Computed values

Q: What does r2SCAN give for neutral tin on the gold site in Zr6AuSn in No. 200 (32-atom cell, μ_i = μ_i(pure element))?
A: The E_f is 0.01 eV.

Q: What does HSE06 give for a neutral Sn vacancy in YRh3Sn2 in P6mm (36-atom cell, from the pure elements) (remark: doubtful: it includes the strain energy of another functional's geometry)?
A: The E_f is 3.92 eV.

Q: What does HSE06 give for the neutral lanthanum self-interstitial in La8SiSb5 in No. 82 (28-atom cell, μ_i = μ_i(pure element)) (remark: doubtful: it includes the strain energy of another functional's geometry)?
A: The E_f is 2.24 eV.

Q: What does r2SCAN+rVV10 give for a neutral vacant gallium site (site 1 of 4) in ordered GaTe0.25Se0.75 in No. 11 (32-atom cell, μ_i = μ_i(pure element)) (remark: doubtful: it includes the strain energy of another functional's geometry)?
A: The E_f is 2.56 eV.